DFT results

With DFT (r2SCAN), we obtain for N_O-N_O in B1 magnesium oxide (q = +2, 2/m 2/m 2/m (D2h) symmetry) a N-N bond distance at the defect site of 1.308 Å and a total spin magnetic moment of 2 μ_B.